Calculations on FeCoGe4 (Cmmm) with SevenNet-l3i5 (machine-learned potential) yield an atomic volume of 16.9 Å³/atom.

Calculations on orthorhombic BaAu2InS4 (I222) with PET-OMat-S (machine-learned potential) yield a formation enthalpy of -0.74 eV/atom.